Simulation summary

| compound | symmetry | system | theory | remark | result |
|---|---|---|---|---|---|
| Hf₃Ti₄N₇ | R-3m | - | optPBE-vdW | - | density of electronic states g(E) within roughly 0.4 eV on either side of the Fermi level 0.377 states/eV per atom |
| Na₂CdBr₃Cl | Amm2 | - | PBEsol | - | volume per atom 28 Å3/atom |
| Nb6WCN6 | P3m1 | - | PBEsol | - | formation energy from the elements -1.1 eV per atom |
| Mg2Pd3Sb | P-3m1 | - | PET-OMat-S (machine-learned potential) | - | lowest zone-centre optic mode frequency (negative when imaginary) 42.51 1/cm |
| InAu₃Sn | Pmmn | (001) slab, d_slab = 9.8 Å | PBEsol | - | specific surface energy 0.8 J/m^2 |
| Sn₄SeSTe₂ | Pm | - | PBEsol | - | polycrystalline longitudinal sound velocity 3.080 km s⁻¹; polycrystalline transverse sound velocity 1.773 km s⁻¹; elastic-constant Debye temperature TD 192.5 K |
| ErAu₄ | I4/m | - | HSE03 | - | net spin moment 0.5 μ_B/atom |
| HfZrSe₂Te₂ | P3m1 | - | rVV10 | - | density of electronic states g(E) within roughly 0.4 eV on either side of the Fermi level 0.259 states/eV per atom |
| HfFePd₆ | P4/mmm | neutral point defect Fe_{Pd} (next to 4 Hf and 8 Pd), 32-atom host supercell, chemical potentials taken from the elemental phases | r2SCAN | - | formation energy 1.2 eV |
| HfTaB₄ | P6/mmm | - | r2SCAN | - | lattice parameter a 3.114 Å; unit-cell parameter c 6.763 Å |
| ε-FeSi | - | - | PBEsol | - | volume per atom 11 Å3/atom |
| LaScPtNiZn4 | Amm2 | - | LDA | doubtful: it includes the strain energy of another functional's geometry | ΔH_mix relative to La₂PtNiZn₄ (Amm2) and Sc₂PtNiZn₄ (Amm2) 46.52 meV per atom |
| Hf₈Si | I4/mmm | - | v2-sregTM | - | density of electronic states g(E) within roughly 0.2 eV on either side of the Fermi level 0.933 states/eV per atom |
| dhcp FeH | P6₃/mmc | point defect Co_{Fe} (site 1 of 2), 6.25% Co doping | r2SCAN | - | density of electronic states g(E) within roughly 0.4 eV on either side of the Fermi level 0.405 states/eV per atom; spin polarization ratio near the Fermi energy -57.49 %; total spin moment ms of the cell 39.13 Bohr magnetons; maximum site-projected spin moment 2.674 Bohr magnetons |
| V₂Al₃ | P4₁32 | - | r2SCAN | - | lattice parameter a 6.674 Å; mass per unit volume 4.085 g/cm^3; nearest-neighbor distance averaged over all atoms 2.643 Å; minimum interatomic distance 2.544 Å |
| Hf₃Se | Cmcm | point defect Sn_{Hf} (15-fold site), 1/18 substitution | HSE06 | - | density of electronic states g(E) within roughly 0.4 eV on either side of the Fermi level 0.475 states/eV per atom |
| Zr₂PtSi₂ | Immm | (100) slab, d_slab = 5.7 Å | HSE06 | - | calculated band gap Eg 0.0 eV |
| ordered PbSe₀.₈Te₀.₂ | I4/mmm | (100) slab, d_slab = 8.7 Å | BEEF-vdW | - | calculated band gap Eg 0.9 eV |
| RaCd₂P₂ | P-3m1 | (11-20) slab, d_slab = 8.8 Å | HSE06 | - | nearest-neighbor distance averaged over all atoms 2.739 Å; vertical distance between the film's topmost and bottommost nuclei 6.845 Å; minimum interatomic distance 2.581 Å |
| In₅AlN₂As₄ | P3m1 | - | r2SCAN | - | lattice parameter a 4.000 Å; unit-cell parameter c 19.78 Å |
| Pb₃O₄ | Pbam | point defect B_{O} (4-fold site), 1/16 substitution | PBEsol | doubtful: it relaxed to a cell whose proportions differ from the given one's by over 8% | total spin moment ms of the cell 1 Bohr magnetons; maximum site-projected spin moment 0.286 Bohr magnetons |
| In₆Sn₇ | R-3m | (0001) slab, d_slab = 10.1 Å | TASK | doubtful | vacuum work function 3.9 eV |
| In3GaTe4 | Cmmm | neutral In vacancy (site 1 of 2), 32-atom cell, from the pure elements | MACE-MPA-0 (machine-learned potential) | - | formation energy 0.4 eV |
| Ni₂As | Fm-3m | (111) slab, d_slab = 9.3 Å | r²SCAN+rVV10 | - | specific surface energy 1.2 J/m^2 |